Computed values

compound & symmetry & case & measured & method & remark & result \\
\hline
orthorhombic calcium titanium oxide & Pnma & - & band gap 3.6 eV (approximate) & DFT-r2SCAN & - & calculated maximum bandgap in the neighbourhood of the Fermi energy 2.825 eV; calculated electronic gap between occupied and empty levels 2.825 eV \\
In$_{2}$Ga$_{2}$As$_{3}$Sb & Pmm2 & neutral antimony-on-gallium antisite (SbGa) (next to 2 As and 2 Sb), 32-atom host supercell & - & rVV10 & doubtful & total spin moment m$_{s}$ of the cell 0.498 μB; largest atomic spin magnetic moment 0.066 μB \\